Formula	Space group	Functional	Result
Na2TlBiSe4	No. 10	r2SCAN shifted to the HSE06 gap with spin–orbit coupling	refractive index at long wavelengths 3.28; electronic permittivity 10.7; refractive index at 589 nm 3.61; birefringence at long wavelengths 0.306; birefringence at 589 nm 0.433; onset of direct absorption at 1 per μm 1.13 eV
NaTl2InCl6	I4/m	r2SCAN+rVV10 shifted to the HSE06 gap	refractive index at long wavelengths 1.89; electronic permittivity 3.57; refractive index at 589 nm 1.93; birefringence at long wavelengths 0.027; birefringence at 589 nm 0.029; Abbe number 29
Li2Cr(AsO4)(CO3)	No. 11	r2SCAN+U shifted to the HSE06 gap	refractive index at long wavelengths 1.71; electronic permittivity 2.91; refractive index at 589 nm 1.73; birefringence at long wavelengths 0.111; birefringence at 589 nm 0.118; Abbe number 44
SrCoO2Br	No. 63	r2SCAN+U shifted to the HSE06 gap	refractive index at long wavelengths 1.88; electronic permittivity 3.55; refractive index at 589 nm 1.94; birefringence at long wavelengths 0.283; birefringence at 589 nm 0.328; Abbe number 22
CuFe2Ti3(PO4)6	No. 1	r2SCAN+U shifted to the HSE06 gap	refractive index at long wavelengths 1.83; electronic permittivity 3.33; refractive index at 589 nm 1.88; birefringence at long wavelengths 0.037; birefringence at 589 nm 0.043; onset of direct absorption at 1 per μm 3.03 eV
C6H10Cl6O2	P21/c	r2SCAN+rVV10 shifted to the HSE06 gap	refractive index at long wavelengths 1.63; electronic permittivity 2.66; refractive index at 589 nm 1.65; birefringence at long wavelengths 0.097; birefringence at 589 nm 0.102; Abbe number 59
In6WO12	No. 148	r2SCAN shifted to the HSE06 gap	refractive index at long wavelengths 2.12; electronic permittivity 4.50; refractive index at 589 nm 2.19; birefringence at long wavelengths 0.049; birefringence at 589 nm 0.056; Abbe number 21
Li4Ba2SrAs4	Immm	r2SCAN shifted to the HSE06 gap	refractive index at long wavelengths 2.88; electronic permittivity 8.32; refractive index at 589 nm 3.14; birefringence at long wavelengths 0.124; birefringence at 589 nm 0.068; onset of direct absorption at 1 per μm 1.68 eV